Simulation summary

crystal & space group & system & theory & remark & result \\
\hline
rutile MoO2 & - & (110) biaxial strain, ε = -0.75% & HSE06 & - & electronic DOS in a window of about ±0.2 eV centered on the Fermi energy 0.082 states/eV per atom; spin polarisation of the electronic states near the Fermi level 100 %; largest atomic spin magnetic moment 1.387 μB \\
GaNbRh6 & P4/mmm, no. 123 & - & WC & - & electronic DOS in a window of about ±0.2 eV centered on the Fermi energy 0.727 states/eV per atom \\
CuTa5 & P4/mmm, no. 123 & - & PBEsol & - & electronic DOS in a window of about ±0.2 eV centered on the Fermi energy 1.030 states/eV per atom \\
Ni3Ga & I4/mmm & -1.5% uniaxial strain along [110] & PBEsol & doubtful: the average over energy may be far from the value at the Fermi level itself, and can even change the other way & electronic DOS in a window of about ±0.2 eV centered on the Fermi energy 1.311 states/eV per atom \\
Pd7Ti2 & C2/m, no. 12 & at the lattice parameters of Ti2Ni7 & LDA & - & electronic DOS in a window of about ±0.2 eV centered on the Fermi energy 0.680 states/eV per atom \\
FeCo3Ni4 & Immm & -0.8% biaxial strain in the (100) plane & PBEsol & - & electronic DOS in a window of about ±0.2 eV centered on the Fermi energy 1.106 states/eV per atom; spin polarisation of the electronic states near the Fermi level -66.41 %; largest atomic spin magnetic moment 2.533 μB; E_strain 1.255 meV per atom; average in-plane stress (σxx + σyy)/2 (tensile > 0) -2.341 GPa \\
CdMnSi & P4/nmm, no. 129 & at the lattice parameters of MgMnSi & MS2 & - & electronic DOS in a window of about ±0.2 eV centered on the Fermi energy 0.517 states/eV per atom; spin polarisation of the electronic states near the Fermi level -37.09 %; largest atomic spin magnetic moment 2.193 μB \\
IrRuO3 & Pm-3m & - & r²SCAN & doubtful & electronic DOS in a window of about ±0.2 eV centered on the Fermi energy 0.469 states/eV per atom; spin polarisation of the electronic states near the Fermi level -82.19 % \\
V2CrTi & P4/mmm & - & r²SCAN & - & electronic DOS in a window of about ±0.2 eV centered on the Fermi energy 1.586 states/eV per atom; ⟨vF⟩ 3.524 10⁵ m/s; Hill-averaged shear modulus GH 33.82 GPa; Young's modulus (Voigt–Reuss–Hill average) 95.52 GPa; C11 241.3 GPa; C12 164.2 GPa \\
AlNi4Si3Y2 & P-4m2, no. 115 & - & r²SCAN & - & electronic DOS in a window of about ±0.2 eV centered on the Fermi energy 0.507 states/eV per atom \\
Y2Rh5P2 & P4/mmm & - & WC & doubtful & electronic DOS in a window of about ±0.2 eV centered on the Fermi energy 0.475 states/eV per atom \\
InMo & P4/nmm, no. 129 & - & HSE06 & - & electronic DOS in a window of about ±0.2 eV centered on the Fermi energy 0.366 states/eV per atom \\